With one-shot HSE06 on r2SCAN+rVV10 orbitals and geometries, we obtain for a slab model of the orthorhombic Pca21 ZrO2 (011) surface (free-standing, 8 cation layers) (polar axis along c, N-for-O substitution on the positive face and H⁺ adsorption on the negative face, 1 of each per 38 Å² cell) (remark: not checked against measurements; the bare film is only metastable) an energy change relative to the clean slab per surface charge pair added, with NH3 uptake and H2O release (negative if favourable) of 0.517 eV.